DFT results

2H-AlN, Sb dopant on a N site (Sb_N), spin-polarized, total moment 3 μB at charge state +3 and 2 μB at charge state +2 by hybrid DFT (HSE06) (remark: the spin is unsure; such values missed their lab check) -> Franck–Condon relaxation energy in charge state +3 after a vertical transition from charge state +2 0.64 eV, S (q = +3, from the q = +2 geometry) 13, effective phonon energy ħΩ in charge state +3, along the +3/+2 configuration coordinate 41 meV, Franck–Condon relaxation energy in charge state +2 after a vertical transition from charge state +3 0.70 eV, S (q = +2, from the q = +3 geometry) 13, effective phonon energy ħΩ in charge state +2, along the +3/+2 configuration coordinate 44 meV